Calculated properties

We ran HSE on the nitrogen-on-oxygen substitutional defect in InGaZnO4 (amorphous) (at an O site originally bonded to Ga at 1.88 Å, Zn at 2.06 Å, Ga at 2.15 Å, In at 2.18 Å, Fermi level at the conduction band minimum, against ½N2 and ½O2) (remark: a learned potential made the glass; not checked against measurements, and a related check on crystals missed; one site in one model; may include the glass's own relaxation; includes a lasting rearrangement of the glass) and found that its E_f (q = +1) is 5.58 eV.
We ran r2SCAN+rVV10 on single Ca atom on suspended h-BN monolayer with a tetravacancy centred on one N whose 6 edge atoms are substituted by O (where it lands) and found that its Bader partial charge of calcium is 0.72 e, its Hirshfeld magnetic moment of Ca is 0.00 μ_B, its N↑ − N↓ is 0 μ_B, its distance of closest approach between Ca and O atoms is 2.54 Å and its distance of closest approach between Ca and B atoms is 2.96 Å.
We ran r2SCAN+rVV10 on the etch step (*O)2SiF2 + H2O(g) → (*O)SiF2(OH) + *OH (H2O breaking the Si-O back bond; once the site has reacted with 1 HF) on OH-terminated a-SiO2, 4.1 OH/nm² (at a site where one Si atom starts bonded to F at 1.57, F at 1.57, O at 1.61, O at 1.61 Å, 1.45 nm² cell) (remark: not checked against measurements; one patch of a glass that a learned potential made; one site of one small amorphous model; the surface is metastable, as it has a lower form) and found that its adsorption energy E_ads prior to reaction, with negative values for exothermic adsorption is -0.80 eV, its product energy with respect to the separated reactants is -0.41 eV and its minimum ΔE_rxn over the sites sampled (separated reactants → product) is -0.57 eV.
We ran TASK on r2SCAN geometries on β-Ga2O3 (C2/m) with Ce on 8.33% of the Ga sites (3.2×10²¹ cm⁻³) (periodic array of neutral dopants, site beside 6 O, at the undoped r2SCAN lattice, no spin-orbit coupling) (remark: not checked against measurements; dopant states pin the Fermi level, so the carrier count is an estimate; the valence band edge is ill-defined) and found that its doping-induced shift of the lowest level of the split valence band edge (majority spin) is -0.100 eV, its spectral weight, lowest split VBM level (majority spin) is 42 %, its doping-induced energy shift of the second-lowest VBM sublevel, majority spin is -0.044 eV and its spectral weight of the next-to-lowest majority-spin level formed by the splitting of the top of the valence band is 35 %.